First-principles data

With rev-vdW-DF2, we obtain for the splitting of surface-bound SiH2I2 into surface-bound SiHI2 and H on the Co/Si-terminated (100) face of CoSi already carrying 4.3 PF3 adsorbates per square nanometer (supercell area of 1.17 nm²) (remark: this method missed its lab check on clean surfaces' barriers) an energy barrier for the surface reaction from the adsorbed initial state of 0.34 eV, a reverse activation energy relative to the separately adsorbed products of 0.39 eV and a transition-state energy referenced to the vapour-phase reactant of -0.58 eV.
With RPBE//rev-vdW-DF2, we obtain for the reaction Ir(EtCp)(cod)* → Ir(cyclo[CCH2CH2CHCHCH2CH2CH])(EtCp)* + H* on Ir(211) (cod: 1,5-cyclooctadiene) (remark: an adsorbate's ring lies on the surface, and has nearly left its metal; the top lies below the separated reactants or products) an energy barrier for the surface reaction from the adsorbed initial state of -0.08 eV.
With rev-vdW-DF2, we obtain for the reaction cyclo[C(CHC)CCHCHCH]* → cyclo[CCCHCHCH]* + CHC* on Al-terminated Ni2Al3(10-11) (remark: this method missed its lab check) an energy barrier for the surface reaction from the adsorbed initial state of 1.63 eV.
With RPBE//rev-vdW-DF2, we obtain for the reaction Al(CH3CH(CH2)CH3)2(acac)* → Al(CH3CH(CH2)CH3)2* + acac* on Al-terminated NiAl(100) (acac: acetylacetonate) (remark: only an estimate, as no saddle converged) an energy barrier for the surface reaction from the adsorbed initial state of 0.85 eV and a transition-state energy referenced to the vapour-phase reactant of -0.16 eV.
Calculations on the surface reaction SiBr2N(CH3)2_ads → SiBrN(CH3)2_ads + Br_ads on C54-type TiSi2(131) terminated by both Si and Ti atoms (axis convention a < b < c) with RPBE//rev-vdW-DF2 (remark: a bond is so stretched that an adsorbate may be little more than its pieces; the path may not begin at the reactant's pose) yield an energy barrier for the surface reaction from the adsorbed initial state of 0.16 eV.
Calculations on the dissociation of adsorbed Ni(CH2CHCH2)2 into adsorbed Ni(CH2CHCH2) and CH2CHCH2 on Ni/Si-terminated NiSi(010) (lattice parameters b < a < c) with r²SCAN+rVV10//rev-vdW-DF2 (remark: the same calculation in rev-vdW-DF2 missed its lab check) yield an energy barrier for the surface reaction from the adsorbed initial state of 0.55 eV and a transition-state energy referenced to the vapour-phase reactant of -3.45 eV.
With RPBE//rev-vdW-DF2, we obtain for the reaction MoOCl4* → MoCl4* + O* on Mo(321) precovered with 10.8 NH per nm² (1.11 nm² cell) (remark: the layer rearranges into a higher form than its reference, and a lower one may exist; a pose with a barely broken bond is lower; an adsorbed state may be short-lived; only an estimate, as no saddle converged) an energy barrier for the surface reaction from the adsorbed initial state of 0.52 eV.
Calculations on the decomposition of SiHBr3* into SiHBr2* and Br* over the Mo/Si-terminated (110) facet of MoSi2 in its tetragonal phase with optB88-vdW//rev-vdW-DF2 (remark: the same calculation in rev-vdW-DF2 missed its lab check; it probably has a faster way to split; the saddle is mainly another motion than the bond's breaking; further bonds break past the saddle) yield an energy barrier for the surface reaction from the adsorbed initial state of 0.32 eV and a transition-state energy referenced to the vapour-phase reactant of -2.11 eV.
With r²SCAN+rVV10//rev-vdW-DF2, we obtain for the reaction Rh(CH2CHCHCH)(Cp)* → Rh(Cp)* + CH2CHCHCH* on Rh(100) (remark: the same calculation in rev-vdW-DF2 missed its lab check; an adsorbate's ring lies on the surface, and has nearly left its metal; the barrier may be too low, as DFT didn't follow the whole path) an energy barrier for the surface reaction from the adsorbed initial state of 0.96 eV.
Calculations on the dissociation of SiICH3* into SiCH3* and I* on the Si-terminated HfSi(210) surface (lattice parameters b < c < a) with rev-vdW-DF2 (remark: this method missed its lab check; the top lies below the separated reactants or products) yield an energy barrier for the surface reaction from the adsorbed initial state of 0.17 eV.
Calculations on CH3CH2C_ads → CH3CHC_ads + H_ads on silicon-terminated Mo5Si3(110) with rev-vdW-DF2 (remark: this method missed its lab check) yield an energy barrier for the surface reaction from the adsorbed initial state of 0.48 eV.
With optB88-vdW//rev-vdW-DF2, we obtain for the reaction Ru(CH2CHCHCH2)(PhEt)* → Ru(CH2CHCHCH2)* + PhEt* on Ru(0001) precovered with 0.6 PhEt per nm² (1.59 nm² cell, PhEt: ethylbenzene) (remark: the same calculation in rev-vdW-DF2 missed its lab check on clean surfaces' barriers; a bond is so stretched that an adsorbate may be little more than its pieces; the top lies below the separated reactants or products) an energy barrier for the surface reaction from the adsorbed initial state of -0.10 eV.
With r²SCAN+rVV10//rev-vdW-DF2, we obtain for the reaction Ta(HN(CH3)2)(N(CH3)2)4N* → Ta(N(CH3)2)4N* + HN(CH3)2* on N-terminated ε-TaN(10-11) (remark: the same calculation in rev-vdW-DF2 missed its lab check) an energy barrier for the surface reaction from the adsorbed initial state of 0.23 eV.
Calculations on the dissociation step *cyclo[CH2CH2CHCHCH] → *CpH + *H on the (110) surface of RuAl (Al/Ru-terminated) with r²SCAN+rVV10//rev-vdW-DF2 (remark: the same calculation in rev-vdW-DF2 missed its lab check; the slab's lower magnetic state isn't used) yield an energy barrier for the surface reaction from the adsorbed initial state of 0.09 eV.
Calculations on Al(CH3)2Cl* dissociation to Al(CH3)Cl* and CH3* on Al–Sc-terminated Al3Sc(111) with an adlayer of 16.4 Al atoms nm⁻² (supercell area of 1.16 nm²) with rev-vdW-DF2 (remark: this method missed its lab check on clean surfaces' barriers; the surface itself rearranges; an adsorbed state may be short-lived; the saddle has no imaginary mode on a rigid slab) yield an energy barrier for the surface reaction from the adsorbed initial state of 0.19 eV.
Calculations on the reaction Hf(CH3O)(MeCp)2(CH3)(NH3)* → Hf(CH3O)(MeCp)2(NH3)* + CH3* on Hf/N-terminated HfN(100) with rev-vdW-DF2 (remark: this method missed its lab check) yield an energy barrier for the surface reaction from the adsorbed initial state of 1.34 eV.